First-principles data

compound & symmetry & functional & result \\
\hline
Y$_2$PdSn$_3$ & Cm, monoclinic & MACE-MPA-0 (machine-learned potential) & Hill shear modulus 25.99 GPa; aggregate Young's modulus Y (VRH) 69.03 GPa; ν$_H$ 0.328; longitudinal sound velocity v$_l$ (polycrystalline) 3.758 km s⁻¹; transverse sound velocity v$_t$ of the polycrystalline aggregate 1.901 km s⁻¹; θ$_D$ from elastic constants 218.0 K \\
Zr$_2$TaSe$_4$Te$_2$ & C2/m, monoclinic & HSE06 & mean density of states in a window of roughly ±0.4 eV centred on E$_F$ 0.312 states/eV per atom \\